DFT results

We ran r2SCAN on a (110) film of Ti2ZnGe3 (about 8 Å thick (on the ordered crystal's own axes), with Zr for the outermost Ti) and found that its work function φ is 4.01 eV.
When the (001) surface of CaCu2In (Pmma) (14.3 Å film) is calculated with r2SCAN, the work function φ is 3.52 eV.
We ran r²SCAN+D3(BJ) on Pd₂ZnIn (110) (Fm3̄m) (8.9 Å film) and found that its work function φ is 4.69 eV.
We ran PBEsol on MgLa₂ (110) (P4/mmm) (5.3 Å film) and found that its work function φ is 3.15 eV.
When La₂PtN₂ (001) (I4/mmm) (12.6 Å film) is calculated with r²SCAN+rVV10+SOC, the work function φ is 2.41 eV.
When Sc₆S₅ (110) (C2/m) (5.2 Å film) is calculated with PBEsol, the work function φ is 2.89 eV.
When Fe₂PtPdNi₂ (110) (P4/mmm) (7.4 Å film) is calculated with r²SCAN+rVV10, the work function φ is 4.81 eV.
When As substituting for S in a sheet of YZnPS (1 in 8) is calculated with PBEsol (remark: doubtful), the work function φ is 6.23 eV.